L12 Cu₃Pd [No. 221] by mBEEF → electronic density of states near the Fermi level (within about 0.2 eV) 0.374 states/eV per atom, average band velocity magnitude at EF 7.115 10⁵ m/s
InSH [No. 187], on the lattice of ScSH by PET-OMAD-S (machine-learned potential) → G_Hill 28.76 GPa, E_VRH 82.14 GPa, second-order elastic constant C11 225.0 GPa, second-order elastic constant C12 192.1 GPa, second-order elastic constant C13 143.4 GPa, second-order elastic constant C33 303.1 GPa
WY₆S₁₂ [No. 148], -2.4% biaxial strain in the (0001) plane by r2SCAN0 → calculated direct band gap 2.288 eV
Al₅In₂P₃As₄ [No. 160] by PBEsol → average volume per atom 23.2 Å³/atom